Q: What does HSEsol give for a (100)-oriented film of Ca$_4$GeS$_5$ (thickness: approx. 9 Å, indexing: ordered cell, substitution: Pb for outermost Ca)?
A: The calculated minimum direct band gap is 2.326 eV.